InAl3P2As2 in P1, neutral aluminum vacancy (VAl) (site 1 of 3), 32-atom supercell, elemental reference states by DFT (r2SCAN) (remark: doubtful) -> formation energy 4.00 eV
InGa3N2As2 in P3m1, neutral indium vacancy (VIn), supercell size: 32 atoms by rMS-RPBEl (remark: doubtful) -> net spin magnetic moment per cell 0.999 μ_B
Bi2CN17 in P1, small pair separation by r2SCAN+D3(BJ) -> net spin magnetic moment per cell 2 μ_B, maximum spin magnetic moment on a single atom 0.493 μ_B
CuAu2Te4 (001) surface in C2/m, film 12.1 angstroms in thickness by hybrid DFT (HSE06) -> DOS within ~0.2 eV of E_F 0.413 states/eV per atom
Ba2CdAsBi in Cmc21, (110) surface, 4.6 Å film by DFT-LDA -> electron affinity χ 1.70 eV
Ba2Ca2SbBiS in I4mm, (100) surface, 5.2 Å film by HSEsol -> ionization energy 3.33 eV
ThNCl in P4/nmm, (101) surface, 10.5 Å film by HSE12+SOC -> ionization energy 5.74 eV
Zr2Rh2Ag in P4/mbm by DFT (r2SCAN) -> DOS within ~0.4 eV of E_F 0.640 states/eV per atom
NaLi2Sb (110) surface in Fm-3m, film 12.0 angstroms in thickness by DFT (PBEsol) -> calculated band gap E_g 0.66 eV
TiSn2S2Se4 in C2/m by r2SCAN+SOC (remark: doubtful: it includes the strain energy of another functional's geometry) -> ΔH_f -0.69 eV per atom
cadmium germanium diphosphide chalcopyrite, cobalt-on-germanium substitution (CoGe), site fraction 1/8 by DFT (r2SCAN) -> net spin magnetic moment per cell 1 μ_B, maximum spin magnetic moment on a single atom 1.008 μ_B
Y3Ru2Au (110) surface in P4/mmm, film 9.6 angstroms in thickness by DFT (r2SCAN) -> work function 3.55 eV